Calculated properties

CO/θ-CuAl2(101) (Al/Cu-terminated), in-plane cell area 1.41 nm² / rev-vdW-DF2 (remark: not checked against measurements; the surface itself rearranges; at best metastable in rev-vdW-DF2) / E_ads per adsorbate at 14.9 nm⁻² (average, negative = bound): -0.57 eV
surface-bound AlF on the (100) facet of iridium, in-plane cell area 1.19 nm² / RPBE//rev-vdW-DF2 (remark: not checked against measurements; lies above a mixture of thinner and denser layers in rev-vdW-DF2) / E_ads per adsorbate at 5.0 nm⁻² (average, negative = bound): -3.72 eV
AlF adlayer/Al-terminated D0₂₃-ZrAl3(110), in-plane cell area 1.47 nm² / rev-vdW-DF2 (remark: not checked against measurements) / E_ads per adsorbate at 0.7 nm⁻² (average, negative = bound): -1.64 eV / E_ads per adsorbate at 10.2 nm⁻² (average, negative = bound): -1.93 eV / E_ads per adsorbate at 12.2 nm⁻² (average, negative = bound): -1.84 eV / E_ads per adsorbate at 12.9 nm⁻² (average, negative = bound): -1.81 eV / E_ads per adsorbate at 13.6 nm⁻² (average, negative = bound): -1.77 eV
an adlayer of CH3 on Al/Cu-terminated η2-CuAl(001) (axes b < c < a), 1.23 nm² cell / RPBE//rev-vdW-DF2 (remark: not checked against measurements; the surface itself rearranges) / E_ads per adsorbate at 9.7 nm⁻² (average, negative = bound): -1.28 eV
adlayer of tmeda on Al-terminated NiAl(100), 1.49 nm² cell, tmeda: tetramethylethylenediamine / r2SCAN+rVV10//rev-vdW-DF2 (remark: not checked against measurements; lies above a mixture of thinner and denser layers in rev-vdW-DF2) / E_ads per adsorbate at 2.0 nm⁻² (average, negative = bound): -1.39 eV
1,3-cyclohexadiene on Rh(100), 1.82 nm² cell, chd: 1,3-cyclohexadiene / r2SCAN+rVV10//rev-vdW-DF2 (remark: not checked against measurements) / E_ads per adsorbate at 0.6 nm⁻² (average, negative = bound): -3.14 eV / E_ads per adsorbate at 1.7 nm⁻² (average, negative = bound): -3.02 eV / E_ads per adsorbate at 2.2 nm⁻² (average, negative = bound): -2.94 eV / E_ads per adsorbate at 2.8 nm⁻² (average, negative = bound): -2.86 eV
adsorbate layer of AlCl on Ni2Al3(10-11) with Al termination, in-plane cell area 1.21 nm² / optB88-vdW//rev-vdW-DF2 (remark: not checked against measurements; at best metastable in rev-vdW-DF2) / E_ads per adsorbate at 10.8 nm⁻² (average, negative = bound): -1.72 eV